Task: estimate the rev-vdW-DF2 result for the CH₂CH₂CH₂CH₂CH₂CH ring adsorbed on Mo(111).
Answer: shortest C-Mo distance (adsorbate C, surface Mo) 2.27 Å, shortest H-Mo distance (adsorbate H, surface Mo) 2.14 Å, d(C–H) in the adsorbate 1.14 Å and maximum C-C bond length within the adsorbate 1.54 Å